First-principles data

1. NbWNi2Rh2 (Imm2, #44): SevenNet-l3i5 (machine-learned potential) frequency of the lowest Γ-point optical mode (negative values denote imaginary frequencies) -84.66 1/cm
2. cesium hexachloroniobate(V) (F-43m, #216): PBEsol frequency of the lowest Γ-point optical mode (negative values denote imaginary frequencies) 32.38 1/cm, relative permittivity εr (electronic contribution, averaged over directions) 3.007, directionally averaged long-wavelength refractive index 1.734, ne − no 0.000
3. C4Cl3CoO4Ge (R3, #146): SevenNet-l3i5+D3(BJ) (machine-learned potential) frequency of the lowest Γ-point optical mode (negative values denote imaginary frequencies) 45.91 1/cm
4. Ru2RhAgAl6 (Amm2): PET-OMat-S (machine-learned potential) frequency of the lowest Γ-point optical mode (negative values denote imaginary frequencies) 66.95 1/cm